Computed values

compound; system; theory; remark; result
amorphous InGaZnO4 quenched at 3 K/ps; "O atom (bonded to 2 In and 1 Zn; 3.11 Å from the defect) at interstitial H (charge -1; as a hydroxyl; nearest metals Ga at 2.4 Å, In at 2.5 Å, Zn at 2.6 Å, In at 2.6 Å and Ga at 3.5 Å)"; HSE06 on r2SCAN geometries; "such values missed their lab check; a learned potential made the glass; metals trap two of the electrons, and in HSE06 such forms are almost never as stable as charge +1; includes a lasting rearrangement of the glass"; ¹⁷O QCC (C_Q) 3.20 MHz
a-InGaZnO (In:Ga:Zn = 4:2:3); "O atom (of a hydroxyl; neighbours Zn at 1.98 Å (which has 4 O), In at 2.17 Å (5 O), In at 2.58 Å (5 O); H at 0.982 Å; 0.98 Å from the defect) at interstitial H (charge +1; as a hydroxyl; nearest metals Zn at 2.5 Å, In at 2.6 Å, In at 2.9 Å, In at 3.1 Å and Ga at 3.2 Å)"; LAK on r2SCAN geometries; "such values missed their lab check; a learned potential made the glass; the sign means little, as η is near 1"; "¹⁷O QCC (C_Q) -5.97 MHz; asymmetry η_Q of the quadrupole coupling tensor 0.91"
amorphous In2O3; "O atom (bonded to 4 In; 3.05 Å from the defect) at interstitial H (charge -1; as H on metal; nearest metals In at 1.9 Å, In at 2.0 Å, In at 2.9 Å, In at 3.1 Å and In at 3.1 Å)"; LAK on r2SCAN geometries; "such values missed their lab check; a learned potential made the glass; usually not the lowest form at this charge"; ¹⁷O QCC (C_Q) 2.44 MHz
a-InGaZnO (In:Ga:Zn = 1:3:2); "O atom (bonded to 3 Ga; 2.85 Å from the defect) at an O vacancy holding one H (charge -1; as H on metal; the missing O was bonded to 3 Ga; nearest metals Ga at 1.4 Å, In at 2.1 Å, Zn at 2.4 Å, Ga at 3.3 Å and Ga at 3.4 Å)"; LAK on r2SCAN geometries; "such values missed their lab check; a learned potential made the glass; metals trap two of the electrons, and in HSE06 such forms are almost never as stable as charge +1"; ¹⁷O QCC (C_Q) 5.19 MHz
amorphous In-Zn oxide (In:Zn = 1:2); O atom (bonded to 2 In and 2 Zn at 1.98 to 2.52 Å), defect-free, quenched sample 1; r2SCAN with semicore states; "such values missed their lab check; a learned potential made the glass"; ¹⁷O QCC (C_Q) 2.94 MHz
a-InGaZnO (In:Ga:Zn = 5:1:3); "O atom (bonded to 1 In and 2 Zn; to 1 In and 3 Zn without the defect; 3.22 Å from the defect) at an O vacancy holding one H (charge -1; as H on metal; the missing O was bonded to 1 Ga and 2 Zn; nearest metals In at 1.6 Å, In at 1.8 Å, Zn at 1.9 Å, Zn at 3.5 Å and In at 3.6 Å)"; HSE06 on r2SCAN geometries; "such values missed their lab check; a learned potential made the glass; it may ionize in a larger cell; metals trap two of the electrons, and in HSE06 such forms are almost never as stable as charge +1; the sign means little, as η is near 1"; ¹⁷O QCC (C_Q) 4.57 MHz
amorphous In-Zn oxide (In:Zn = 5:1); O atom (bonded to 4 In at 2.16 to 2.34 Å), defect-free, quenched sample 1; LAK on r2SCAN geometries; "such values missed their lab check; a learned potential made the glass"; ¹⁷O QCC (C_Q) 0.98 MHz
amorphous In-Ga-Zn oxide (In:Ga:Zn = 3:1:1); O atom (bonded to 2 In, 1 Ga and 1 Zn at 1.94 to 2.21 Å), defect-free, quenched sample 2; r2SCAN with semicore states; "such values missed their lab check; a learned potential made the glass"; ¹⁷O QCC (C_Q) 1.66 MHz